Relaxed structures from a DFT study of an O vacancy near the interface of amorphous ZrO2 on amorphous Al2O3

They can include metastable forms and reference structures, such as a clean host or a free molecule. Learned potentials proposed many of the starting structures, and made any amorphous part.

A reaction's end (Al52H2O157Zr40, charge +2), relaxed in r2SCAN:
251
Lattice="11 0 0 0 11 0 0 0 23.5601" pbc="T T T"
O 0.685 4.497 0.141
Al 3.252 7.127 0.097
Zr 10.996 6.545 0.164
Zr 4.601 2.229 0.421
Zr 1.084 9.453 0.368
O 9.584 3.083 0.522
O 7.035 7.216 0.536
O 2.291 0.133 0.573
O 3.705 5.403 0.555
Zr 8.106 1.771 0.829
O 10.059 8.282 1.032
Zr 7.994 8.893 1.044
Zr 4.452 9.97 1.067
O 1.627 7.542 1.294
O 4.341 7.767 1.434
O 8.571 10.912 1.421
O 0.828 1.931 1.648
O 7.421 4.958 1.594
O 6.287 9.801 1.764
Zr 5.34 5.783 1.868
O 4.316 1.046 1.995
O 4.98 3.652 2.001
Zr 10.986 3.784 2.149
O 10.189 5.852 2.107
O 0.73 9.816 2.378
O 6.94 1.589 2.601
Zr 2.065 0.591 2.746
O 3.31 9.851 2.764
Zr 10.616 8.072 3.03
O 1.613 4.303 3.055
O 8.479 8.912 3.101
Zr 2.954 7.913 3.288
Zr 8.297 5.34 3.376
O 3.923 6.133 3.377
O 6.63 6.686 3.383
Zr 7.43 10.753 3.449
Zr 5.176 2.367 3.574
O 9.491 3.604 3.576
O 1.212 7.078 3.942
O 9.073 0.768 4.146
O 3.277 1.609 4.098
O 6.945 3.922 4.205
O 0.96 0.786 4.438
O 9.385 6.958 4.39
O 6.007 9.55 4.43
Zr 2.666 4.951 4.579
O 4.411 3.889 4.701
Zr 7.442 7.931 4.858
O 10.862 8.989 4.942
Zr 8.351 2.512 5.011
O 6.481 1.458 5.184
O 3.413 8.305 5.26
Zr 10.391 10.869 5.463
O 8.405 9.742 5.587
O 1.788 3.412 5.675
O 7.536 5.984 5.706
Zr 2.34 1.439 5.941
Zr 5.858 4.733 5.96
Zr 10.92 7.151 6.002
O 1.617 5.911 6.136
Zr 4.784 9.491 6.112
O 4.15 0.455 6.284
O 10.007 1.961 6.27
O 10.21 5.182 6.31
O 4.196 5.889 6.432
O 6.502 8.326 6.65
O 7.689 3.482 6.715
O 1.307 10.892 6.725
O 4.859 3.31 7.204
Zr 0.758 4.183 7.251
Zr 5.791 1.485 7.399
O 1.118 8.124 7.372
Zr 8.495 5.284 7.536
Zr 2.934 6.965 7.512
Zr 7.827 9.707 7.548
O 9.922 10.459 7.522
O 9.382 7.354 7.639
O 7.798 0.825 7.688
O 1.537 2.341 7.939
O 5.839 10.391 7.87
O 6.432 5.371 7.979
O 3.764 8.784 7.977
Zr 9.567 1.628 8.25
Zr 0.726 9.891 8.348
O 10.017 3.752 8.442
O 1.525 5.621 8.568
O 4.036 1.08 8.886
Zr 5.103 4.32 9.024
O 6.209 2.529 9.181
O 10.96 0.696 9.531
O 3.969 6.245 9.483
O 8.432 9.286 9.485
Zr 4.394 10.111 9.472
O 8.634 5.62 9.577
O 3.218 3.726 9.727
O 2.213 10.463 9.745
Zr 2.309 1.864 9.759
Zr 9.524 7.479 9.888
O 0.156 8.716 9.979
O 8.931 2.183 10.147
O 5.804 8.488 10.187
Zr 2.09 5.395 10.493
O 5.964 0.008 10.569
O 0.866 3.716 10.637
Zr 9.589 4.06 10.608
O 5.606 4.078 11.048
O 2.214 7.434 11.007
Zr 5.689 1.929 11.053
O 10.698 6.056 11.115
Zr 4.452 7.384 11.18
Zr 7.32 9.605 11.172
O 3.77 1.645 11.449
Zr 1.658 9.3 11.412
O 3.782 9.338 11.391
Zr 10.178 0.867 11.458
O 8.495 7.829 11.599
O 1.339 1.406 11.736
O 8.253 0.316 11.958
O 8.231 4.443 12.138
O 3.398 5.657 12.211
O 10.214 2.737 12.28
Al 0.917 3.166 12.343
Al 6.508 4.837 12.285
O 6.141 6.572 12.261
O 10.96 10.104 12.317
Al 2.795 1.221 12.888
O 6.49 2.078 12.929
Al 10.643 6.212 12.882
Al 7.557 7.342 13.11
O 6.98 9.082 13.157
O 0.709 4.79 13.251
O 2.143 10.419 13.4
Al 8.117 1.304 13.53
O 2.246 2.881 13.53
H 0.582 7.419 13.474
O 9.016 6.255 13.707
O 4.261 0.613 13.818
Al 3.175 6.299 13.787
O 9.822 0.725 13.888
O 6.596 4.564 14.049
O 3.641 8.026 13.991
Al 0.317 10.658 14.076
Al 8.373 4.513 14.154
Al 5.643 1.498 14.388
Al 3.625 9.977 14.406
O 8.641 2.793 14.473
O 7.029 0.425 14.729
Al 1.497 3.938 14.829
O 4.445 5.742 14.834
Al 6.869 9.655 14.829
O 6.774 7.291 14.922
H 1.163 6.382 14.956
O 0.88 1.198 15.069
Al 10.21 2.087 15.107
O 1.988 5.905 15.191
Al 4.963 7.518 15.222
Al 5.495 4.489 15.397
O 5.171 9.413 15.378
O 10.842 9.626 15.424
O 10.833 3.805 15.502
O 5.256 2.717 15.626
O 8.234 9.144 15.831
O 3.091 10.755 15.943
O 8.429 5.169 15.986
Al 8.205 7.274 16.091
Al 2.206 1.3 16.225
O 2.424 3.19 16.159
O 10.002 7.047 16.363
O 9.662 1.199 16.532
Al 10.246 5.162 16.631
Al 9.298 10.402 16.567
Al 0.037 8.452 16.73
O 4.23 7.312 16.857
O 5.877 4.86 17.109
Al 2.387 6.312 17.125
Al 4.287 10.292 17.242
Al 5.533 2.325 17.407
O 1.619 7.927 17.373
Al 7.659 4.639 17.541
O 0.786 5.494 17.471
O 5.331 0.649 17.579
O 7.265 2.824 17.56
O 7.329 7.118 17.662
Al 8.533 1.638 17.782
O 10.313 9.67 17.842
O 8.004 10.97 17.804
O 2.502 1.525 17.922
Al 2.551 3.36 17.973
Al 5.579 7.566 18.012
O 9.61 4.385 18.132
O 3.229 5.131 18.12
O 5.487 9.282 18.158
O 2.919 10.078 18.411
O 4.421 3.111 18.609
Al 4.941 4.912 18.697
Al 2.092 8.671 18.928
Al 6.803 10.258 18.853
O 1.151 3.529 19.102
Al 0.162 5.036 19.194
O 7.609 5.094 19.271
O 9.128 2.055 19.353
O 5.294 6.547 19.375
Al 10.65 10.376 19.442
Al 2.636 0.508 19.475
Al 7.977 6.958 19.458
O 9.711 6.867 19.636
O 0.807 0.647 19.718
O 7.587 8.844 19.658
Al 8.811 3.833 19.815
O 0.648 8.995 19.878
O 1.119 6.25 20.128
O 3.041 7.911 20.163
O 6.653 0.423 20.268
Al 0.927 2.32 20.386
O 2.689 2.005 20.479
O 5.318 4.408 20.482
Al 3.931 3.196 20.625
Al 10.975 7.538 20.605
O 9.4 10.772 20.584
Al 8.221 1.262 20.731
O 10.274 4.232 20.738
O 3.701 10.63 20.767
Al 2.672 6.306 21.016
O 7.82 3.037 21.082
Al 5.688 6.074 21.209
O 7.237 6.955 21.177
O 2.941 4.522 21.35
Al 7.205 8.701 21.374
Al 3.928 8.87 21.402
Al 5.236 0.27 21.455
O 5.028 2.205 21.618
O 5.623 9.361 21.694
Al 6.351 3.445 21.868
O 4.289 6.944 21.95
O 0.392 2.391 22.099
O 0.024 8.048 22.304
Al 9.475 10.608 22.337
O 8.403 0.987 22.503
Al 10.306 3.838 22.56
O 6.341 5.059 22.613
O 8.351 9.268 22.587
O 1.91 6.347 22.661
O 9.371 5.486 22.935
Al 2.449 4.538 23.124
O 3.069 8.912 23.05
O 0.021 10.944 23.067
O 5.063 0.327 23.236
O 2.722 2.762 23.428
Al 1.23 1.515 23.478
O 6.548 2.688 23.521
Al 7.712 5.689 23.528

A reaction's end (Al52H2O157Zr40, charge +2), relaxed in r2SCAN:
251
Lattice="11 0 0 0 11 0 0 0 23.5601" pbc="T T T"
O 0.694 4.489 0.139
Al 3.266 7.118 0.107
Zr 0.006 6.537 0.163
Zr 4.625 2.211 0.414
Zr 1.107 9.444 0.356
O 9.599 3.076 0.518
O 7.03 7.23 0.499
O 2.313 0.123 0.575
O 3.714 5.398 0.575
Zr 8.128 1.755 0.821
O 10.059 8.274 1.026
Zr 7.995 8.892 1.06
Zr 4.46 9.963 1.074
O 1.632 7.543 1.302
O 8.576 10.901 1.428
O 4.348 7.763 1.45
O 0.838 1.922 1.648
O 7.429 4.981 1.575
O 6.289 9.796 1.789
Zr 5.356 5.774 1.86
O 4.333 1.035 1.993
O 4.994 3.64 1.994
Zr 10.988 3.777 2.138
O 10.194 5.843 2.105
O 0.731 9.827 2.364
O 6.96 1.592 2.599
Zr 2.065 0.58 2.75
O 3.314 9.842 2.778
O 1.63 4.317 3.012
Zr 10.623 8.097 3.014
O 8.485 8.923 3.113
Zr 2.975 7.911 3.304
Zr 8.307 5.351 3.358
O 3.948 6.133 3.393
O 6.65 6.709 3.361
Zr 7.428 10.758 3.464
Zr 5.187 2.35 3.565
O 9.489 3.605 3.565
O 1.214 7.109 3.937
O 9.083 0.771 4.145
O 3.303 1.56 4.112
O 6.939 3.927 4.189
O 0.958 0.788 4.435
O 9.39 6.97 4.378
Zr 2.674 4.934 4.549
O 5.998 9.554 4.451
O 4.397 3.854 4.7
Zr 7.442 7.938 4.86
O 10.862 9.011 4.929
Zr 8.342 2.511 4.988
O 6.485 1.441 5.165
O 3.416 8.303 5.308
Zr 10.394 10.88 5.474
O 1.755 3.397 5.615
O 8.404 9.759 5.593
O 7.52 5.987 5.681
Zr 2.346 1.448 5.945
Zr 5.838 4.723 5.944
Zr 10.939 7.158 5.955
O 1.618 5.912 6.081
Zr 4.788 9.51 6.149
O 10.011 1.984 6.261
O 10.202 5.207 6.279
O 4.148 0.475 6.362
O 4.186 5.883 6.405
O 7.675 3.475 6.7
O 6.501 8.348 6.665
O 1.302 10.91 6.722
O 4.847 3.304 7.211
Zr 0.75 4.174 7.191
O 1.103 8.131 7.362
Zr 5.786 1.497 7.454
Zr 8.473 5.271 7.488
Zr 2.933 6.992 7.465
Zr 7.82 9.735 7.549
O 9.358 7.384 7.593
O 9.929 10.475 7.559
O 7.797 0.841 7.685
O 1.597 2.375 7.931
O 6.407 5.369 7.931
O 5.834 10.401 7.934
O 3.747 8.806 8.001
Zr 9.578 1.647 8.239
O 10.018 3.78 8.405
Zr 0.763 9.911 8.364
O 1.565 5.591 8.473
O 4.06 1.104 9.031
Zr 5.1 4.338 9.022
O 6.202 2.542 9.22
O 0.021 0.787 9.524
O 8.541 5.638 9.509
O 4.024 6.201 9.487
O 8.35 9.26 9.504
Zr 4.366 10.113 9.539
Zr 9.495 7.498 9.73
Zr 2.246 1.884 9.818
O 3.221 3.724 9.759
O 2.197 10.479 9.809
O 0.077 8.78 9.949
O 8.933 2.218 10.105
O 5.77 8.518 10.236
Zr 2.08 5.422 10.395
Zr 9.584 4.118 10.548
O 0.844 3.749 10.619
O 5.909 0.014 10.701
O 2.24 7.485 10.665
O 10.673 6.116 10.846
Zr 5.549 1.967 11.073
O 5.586 4.129 11.073
Zr 4.407 7.387 11.179
Zr 7.306 9.654 11.208
Zr 1.591 9.236 11.442
Zr 10.162 0.937 11.451
O 3.727 9.299 11.47
O 3.652 1.702 11.556
O 8.705 7.751 11.714
O 1.245 1.517 11.831
O 8.236 0.357 11.945
O 8.287 4.608 12.102
O 10.122 2.831 12.251
Al 6.547 4.899 12.259
O 3.071 5.818 12.329
O 6.119 6.626 12.256
O 10.915 10.176 12.258
Al 0.802 3.286 12.357
Al 10.191 6.643 12.526
O 6.415 2.087 12.92
H 1.201 5.551 12.91
H 0.429 7.7 12.887
Al 2.66 1.327 13.004
O 0.375 5.053 13.029
Al 7.496 7.376 13.18
O 7.001 9.119 13.16
O 2.088 10.429 13.365
Al 8.079 1.363 13.515
O 2.106 3.113 13.553
O 8.929 6.369 13.798
O 9.819 0.786 13.85
O 4.102 0.737 13.975
O 6.646 4.632 14.008
Al 3.117 6.353 13.98
Al 0.294 10.68 14.032
O 3.547 8.093 14.114
Al 8.41 4.582 14.16
Al 5.588 1.534 14.433
O 8.639 2.845 14.449
Al 3.532 9.986 14.424
O 7.012 0.472 14.705
O 4.557 5.871 14.807
Al 6.871 9.708 14.847
O 0.922 1.203 15.018
O 6.765 7.385 14.956
Al 10.219 2.122 15.074
Al 1.586 3.966 15.05
O 2.031 5.715 15.241
Al 4.964 7.614 15.264
Al 5.566 4.6 15.378
O 5.164 9.499 15.359
O 10.823 9.639 15.38
O 10.851 3.828 15.453
O 5.286 2.858 15.57
O 8.243 9.192 15.834
O 8.422 5.178 15.988
O 2.945 10.584 15.99
Al 8.219 7.319 16.1
O 2.467 3.048 16.237
Al 2.193 1.185 16.276
O 9.993 7.069 16.39
O 9.671 1.223 16.501
Al 10.227 5.183 16.608
Al 9.34 10.42 16.551
Al 0.073 8.451 16.678
O 4.335 7.433 16.902
Al 2.257 6.199 17.031
O 5.904 4.889 17.12
O 5.196 0.724 17.22
Al 4.316 10.234 17.187
Al 5.51 2.372 17.326
O 1.632 7.871 17.334
O 0.72 5.441 17.513
O 7.251 2.808 17.56
Al 7.677 4.616 17.551
O 7.383 7.15 17.694
Al 8.545 1.649 17.769
O 10.375 9.692 17.808
O 8.043 10.971 17.82
O 2.452 1.432 17.98
Al 2.572 3.273 18.027
O 9.574 4.327 18.097
O 3.21 5.12 18.067
Al 5.648 7.628 18.051
O 5.601 9.369 18.185
O 3.008 10.009 18.45
O 4.414 3.101 18.595
Al 4.915 4.944 18.662
Al 2.141 8.597 18.886
Al 6.969 10.181 18.934
O 1.155 3.495 19.13
Al 0.15 5.008 19.219
O 9.147 2.033 19.35
O 7.625 5.079 19.283
O 5.32 6.562 19.385
Al 10.689 10.334 19.439
Al 2.666 0.437 19.509
Al 8.027 6.902 19.478
O 9.761 6.782 19.646
O 7.689 8.777 19.729
O 0.844 0.579 19.803
Al 8.815 3.805 19.806
O 0.677 8.933 19.828
O 1.147 6.198 20.149
O 3.052 7.878 20.183
O 6.689 0.396 20.266
Al 0.968 2.271 20.402
O 2.73 1.975 20.479
O 5.327 4.398 20.454
Al 3.96 3.18 20.621
Al 0.017 7.5 20.598
O 9.421 10.739 20.569
Al 8.252 1.248 20.728
O 10.262 4.215 20.741
O 3.727 10.601 20.808
Al 2.693 6.279 21.029
O 7.831 3.012 21.078
Al 5.697 6.048 21.198
O 7.274 6.892 21.211
O 2.973 4.499 21.371
Al 7.238 8.631 21.433
Al 3.953 8.839 21.407
Al 5.273 0.236 21.459
O 5.054 2.184 21.616
O 5.659 9.324 21.686
Al 6.367 3.425 21.863
O 4.312 6.926 21.966
O 0.417 2.385 22.104
O 0.048 8.041 22.294
Al 9.504 10.584 22.323
O 8.441 0.969 22.497
Al 10.319 3.829 22.552
O 6.327 5.029 22.617
O 8.379 9.255 22.609
O 1.929 6.334 22.674
O 9.383 5.482 22.935
Al 2.466 4.524 23.137
O 3.092 8.899 23.059
O 0.042 10.934 23.064
O 5.103 0.303 23.241
O 2.742 2.75 23.442
Al 1.251 1.506 23.482
O 6.572 2.669 23.52
Al 7.709 5.701 23.49

A reaction's end (Al52H2O157Zr40, charge +2), relaxed in r2SCAN:
251
Lattice="11 0 0 0 11 0 0 0 23.5601" pbc="T T T"
O 0.706 4.498 0.094
Zr 0.016 6.525 0.167
Zr 1.126 9.463 0.281
Zr 4.602 2.241 0.432
O 2.333 0.138 0.482
O 9.597 3.083 0.511
O 3.839 5.36 0.497
O 6.93 7.169 0.518
Zr 8.089 1.796 0.789
O 9.862 8.126 0.997
Zr 7.92 8.839 1.026
Zr 4.412 9.993 1.013
O 1.369 7.63 1.438
O 4.313 7.737 1.428
O 8.481 10.906 1.374
O 0.826 1.893 1.595
O 7.464 4.937 1.551
O 6.214 9.752 1.765
Zr 5.421 5.747 1.881
O 4.311 1.028 1.993
O 5.001 3.647 2.035
Zr 10.985 3.741 2.116
O 10.215 5.733 2.074
O 0.584 9.942 2.221
O 6.942 1.638 2.579
Zr 2.03 0.588 2.708
O 3.196 9.813 2.661
O 1.697 4.247 2.898
Zr 10.659 8.139 2.892
O 8.486 8.957 3.081
Zr 2.997 7.864 3.232
Zr 8.379 5.342 3.322
Zr 7.397 10.772 3.327
O 3.984 6.099 3.375
O 6.723 6.679 3.351
Zr 5.176 2.36 3.605
O 9.539 3.565 3.592
O 1.254 6.96 3.902
O 3.261 1.635 4.076
O 8.992 0.661 4.226
O 7.01 3.974 4.204
O 9.486 6.961 4.311
O 0.965 0.73 4.413
Zr 2.696 4.838 4.455
O 6.1 9.634 4.468
O 4.46 3.898 4.755
Zr 7.516 7.953 4.849
O 0.057 9.017 4.779
Zr 8.357 2.5 5.021
O 3.46 8.345 5.135
O 6.433 1.572 5.195
Zr 10.398 10.793 5.466
O 1.686 3.369 5.552
Zr 0.233 7.139 5.717
O 8.612 9.482 5.722
O 7.603 6.059 5.766
Zr 2.337 1.421 5.918
Zr 5.973 4.729 5.992
O 1.847 5.848 6.087
Zr 4.799 9.458 6.116
O 10.083 1.897 6.201
O 4.175 0.435 6.278
O 10.335 5.454 6.488
O 4.424 5.954 6.617
O 6.465 8.318 6.608
O 7.859 3.575 6.681
O 1.342 10.865 6.72
O 4.976 3.292 7.201
Zr 0.833 4.156 7.216
O 1.086 8.021 7.347
Zr 5.801 1.39 7.401
O 7.814 0.739 7.474
Zr 8.571 5.438 7.583
Zr 3.016 6.871 7.624
Zr 7.869 9.523 7.63
O 10.004 10.399 7.565
O 1.741 2.386 7.881
O 3.706 8.777 7.949
O 8.872 7.606 7.975
O 5.85 10.325 7.95
Zr 9.575 1.494 8.124
O 6.597 5.292 8.112
Zr 0.847 9.807 8.336
O 10.122 3.596 8.351
O 1.666 5.48 8.537
O 4.02 1.003 8.903
Zr 5.176 4.254 9.013
O 6.176 2.398 9.208
O 0.096 0.784 9.461
O 4.14 6.09 9.498
Zr 4.386 10.052 9.501
O 9.072 5.636 9.602
O 8.48 9.585 9.689
Zr 2.294 1.728 9.752
O 3.281 3.631 9.848
O 2.247 10.42 9.805
O 8.806 2.02 9.954
Zr 9.443 7.672 9.998
O 0.12 8.804 9.998
O 5.819 8.482 10.157
Zr 9.596 3.776 10.381
Zr 2.248 5.304 10.49
O 2.337 7.439 10.468
O 0.73 3.895 10.696
O 5.824 10.995 10.72
O 5.812 4.088 11.035
Zr 5.584 1.937 11.095
Zr 4.493 7.328 11.151
Zr 7.234 9.671 11.28
Zr 10.177 0.679 11.361
O 3.668 1.632 11.479
O 10.768 6.552 11.462
Zr 1.692 9.138 11.484
O 3.78 9.217 11.489
O 1.238 1.451 11.74
O 8.345 7.853 11.693
O 8.229 0.334 11.993
O 8.494 4.703 12.041
H 0.472 7.024 12.009
O 10.043 2.586 12.068
Al 6.683 4.881 12.279
O 3.227 5.846 12.267
O 6.125 6.563 12.298
O 10.957 10.048 12.329
Al 0.717 3.158 12.357
Al 9.909 5.671 12.733
Al 2.687 1.302 12.936
O 6.492 2.137 12.913
H 1.399 7.616 12.926
O 0.237 4.661 13.287
Al 7.4 7.421 13.251
O 6.854 9.153 13.262
O 2.111 10.503 13.386
Al 8.14 1.367 13.507
O 2.094 3.002 13.504
O 4.203 0.733 13.865
O 9.822 0.767 13.891
O 8.776 6.294 13.918
Al 2.906 6.525 13.88
O 6.582 4.579 14.045
Al 0.3 10.685 14.08
O 3.57 8.199 14.151
Al 5.621 1.593 14.393
Al 3.567 10.062 14.438
O 8.662 2.857 14.459
Al 8.257 4.547 14.527
O 7.024 0.542 14.744
O 4.389 5.897 14.751
Al 1.392 4.088 14.865
Al 6.809 9.795 14.913
O 6.688 7.34 15.019
O 0.854 1.218 15.072
Al 10.214 2.117 15.153
O 1.89 5.829 15.199
Al 4.886 7.605 15.274
Al 5.372 4.619 15.359
O 10.787 9.642 15.408
O 5.141 9.552 15.488
O 5.22 2.836 15.6
O 10.762 3.82 15.647
O 8.18 9.21 15.858
O 3.011 10.789 15.965
Al 2.167 1.339 16.235
O 2.345 3.199 16.151
O 8.346 5.189 16.158
Al 8.143 7.365 16.153
O 9.908 7.082 16.425
O 9.615 1.232 16.544
Al 9.288 10.438 16.574
Al 10.19 5.205 16.725
Al 0.006 8.455 16.7
O 4.251 7.403 16.905
Al 2.207 6.263 16.979
O 5.8 4.902 17.111
Al 4.296 10.309 17.198
O 1.587 7.933 17.323
Al 5.46 2.404 17.378
O 5.255 0.733 17.49
O 7.202 2.864 17.62
O 0.677 5.549 17.586
Al 7.545 4.678 17.659
O 7.307 7.157 17.73
O 7.978 0.002 17.815
Al 8.485 1.675 17.795
O 10.297 9.686 17.831
O 2.424 1.548 17.938
Al 2.472 3.387 17.953
O 3.127 5.18 18.044
Al 5.563 7.632 18.049
O 9.55 4.399 18.215
O 5.493 9.354 18.224
O 2.932 10.077 18.404
O 4.32 3.16 18.585
Al 4.8 4.975 18.648
Al 2.099 8.655 18.869
Al 6.84 10.261 18.894
O 1.119 3.556 19.138
Al 0.113 5.059 19.271
O 9.133 2.052 19.357
O 7.577 5.142 19.37
O 5.245 6.565 19.374
Al 10.642 10.368 19.433
Al 2.617 0.51 19.451
Al 8.002 6.993 19.49
O 0.792 0.633 19.728
O 9.725 6.876 19.686
O 7.63 8.868 19.684
Al 8.79 3.835 19.834
O 0.657 8.989 19.846
O 3.01 7.913 20.165
O 6.652 0.434 20.279
O 1.083 6.232 20.25
Al 0.911 2.305 20.374
O 5.277 4.403 20.43
O 2.667 1.994 20.489
Al 3.895 3.203 20.592
Al 10.989 7.572 20.632
O 9.396 10.756 20.587
Al 8.228 1.259 20.721
O 10.235 4.233 20.771
O 3.689 10.648 20.764
Al 2.666 6.314 21.029
O 7.786 3.01 21.059
Al 5.733 6.048 21.125
O 7.239 6.992 21.189
Al 3.927 8.905 21.341
Al 5.224 0.3 21.443
O 2.929 4.537 21.357
Al 7.191 8.727 21.38
O 4.994 2.213 21.6
O 5.611 9.383 21.683
Al 6.318 3.437 21.82
O 4.351 6.938 21.89
O 0.387 2.386 22.085
O 0.086 8.093 22.335
Al 9.465 10.605 22.341
O 8.418 1 22.492
O 6.379 5.046 22.532
Al 10.319 3.84 22.551
O 8.324 9.279 22.601
O 2.004 6.395 22.753
O 9.382 5.503 22.927
O 3.127 8.881 23.034
O 0.025 10.939 23.037
Al 2.484 4.543 23.132
O 5.1 0.353 23.231
Al 1.25 1.511 23.428
O 2.732 2.77 23.433
O 6.532 2.708 23.497
Al 7.711 5.69 23.475
Al 3.51 7.079 23.514
